Computed values

At the optB88-vdW//r²SCAN+rVV10 level, the reaction O-H* + HfCl4 → O-HfCl3* + HCl at a full inhibitor layer of butyl(dimethylamino)dimethylsilane (bound by SiMe2(nBu)(NMe2) + H* → SiC6H15* + C2H7N; 2.5 per nm²) on amorphous HfO2 with 6.7 OH per nm² (1.19 nm² cell) (remark: not checked against measurements; one patch of a glass that a learned potential made; the top may be a constrained point on the way into the layer) shows a transition-state level, with the zero of energy at the separated reactants of 1.17 eV and an inhibitor-induced shift in transition-state energy (inhibited minus uninhibited surface, each at its best site) of 2.66 eV.